compound & symmetry & case & method & result \\
\hline
hexagonal Ti2Fe3P & P63/mmc, No. 194 & - & DFT-r2SCAN & calculated band-gap energy 0.0 eV \\
hexagonal NiAl2 & P-62m, No. 189 & - & DFT-r2SCAN & modulus of elasticity in shear 58.9 GPa; Young's modulus 155 GPa \\
BaZnSb & P-62m & - & DFT-r2SCAN & volume 31 Å³/atom \\
monoclinic Cu3I2Cl & Cc, No. 9 & - & HSE06+D3 & calculated min. direct gap 2.56 eV; mass per unit volume 5.56 g/cc \\
tetragonal Sr2Fe3O4Cl2 & I4/mmm, No. 139 & - & DFT-r2SCAN & largest atom-resolved magnetic moment 3.31 μB; magnetisation μ0M 0.00 T; unsigned degree of spin polarisation at EF 0.0 %; magnetic energy difference ΔE = E_other − EFM (lowest-energy other order) -7 meV per magnetic atom \\
monoclinic CsBa2Br5 & P21/c, No. 14 & - & HSEsol & calculated band-gap energy 5.6 eV \\
trigonal Th2CH3 & P-3m1, No. 164 & - & DFT-r2SCAN & modulus of elasticity in shear 63.3 GPa; Young's modulus 164 GPa \\
tetragonal AgMnO2 & I-42d, No. 122 & - & r²SCAN+U & largest atom-resolved magnetic moment 3.16 μB; magnetisation μ0M 0.00 T; magnetic energy difference ΔE = E_other − EFM (lowest-energy other order) -8 meV per magnetic atom \\
tetragonal KNaEuNbO5 & P4/nmm, No. 129 & - & DFT-r2SCAN & mass per unit volume 4.85 g/cc; signed distance to the hull of all other phases (positive above) -28 meV atom⁻¹; E_coh 5.51 eV per atom \\
orthorhombic lithium superoxide & P21212, No. 18 & spin-paired calculation & r²SCAN+rVV10 & formation enthalpy -1.0 eV per atom \\
orthorhombic Li2MnBr4 & Cmmm, No. 65 & - & r²SCAN+U & calculated min. direct gap 3.86 eV \\
orthorhombic Na3Ca(SO4)2F & Fmm2, No. 42 & - & DFT-PBEsol & volume 13 Å³/atom \\
orthorhombic LiC2N3 & Cmc21, No. 36 & - & DFT-r2SCAN & formation enthalpy 0.1 eV per atom \\
K2AuAlAs2 & Pmma & - & DFT-r2SCAN & volume 28 Å³/atom \\
monoclinic Sb6O13 & Cm, No. 8 & - & DFT-PBE & volume 15 Å³/atom \\
Cs2Hg3Se4 & Ibam & - & DFT-PBE & net magnetization 0.0 μ_B/atom \\